Task: estimate the HSE06 result for Pb substituting for In (site 3 of 4) in LaY2In9 in P4/mmm (1 in 18) (remark: doubtful: it includes the strain energy of another functional's geometry).
Answer: substitution energy 0.29 eV